DFT results

Crystal & Symmetry & System & Method & Result & measured \\
\hline
SiGe5N8 & Pm & shear strain of +2.25% between the [010] and [001] directions & vdW-DF-cx & theoretical smallest direct gap 2.567 eV & - \\
Mn2NiGaAl4 & Pmmm & - & PBE & formation energy -0.2 eV per atom & - \\
Ta2Nb4CN2 & C2 & -0.5% uniaxial strain along [001] & PBE & volume 14 Å³ per atom & - \\
TiSi2O6 & C222 & external pressure of 4 GPa & BLYP & volume 16 Å³ per atom & - \\
PdNiGe2 & Pmc21 & - & PBE & density of states within about 0.2 eV of the Fermi level 0.289 states/eV per atom & - \\
YNbO4 & P21/c & - & PBEsol & theoretical smallest direct gap 2.115 eV & YNbO4 (C2/c): band gap = 4.1 eV \\
SnGe4SSe4 & C2/m & - & rev-vdW-DF2 & bulk modulus 55 GPa & - \\
Sr2CaTi2O7 & I4mm & - & rigid-ion Morse (force field) & elastic constant C44 65.20 GPa & - \\
Rb3AuO2 & R-3c & - & MACE-MPA-0+D3(BJ) (machine-learned potential) & elastic constant C44 10.39 GPa; Poisson's ratio (Hill average) 0.349; longitudinal speed of sound in a polycrystal 2.777 km/s; transverse speed of sound in a polycrystal 1.336 km/s; elastic Debye temperature 152.9 K & - \\
PtNiGeSi & Pmn21 & - & r2SCAN & density of states within about 0.2 eV of the Fermi level 0.264 states/eV per atom & - \\
Au3CuSn4 & P2/m & under uniaxial strain of +3% in the [001] direction & PBEsol & theoretical band gap 0.0 eV & - \\
3C-SiC & F-43m & -1.2% uniaxial strain along [001] & PBEsol & static dielectric constant 10 & unstrained SiC (3C, F-43m): static permittivity = 9.7 (300 K) \\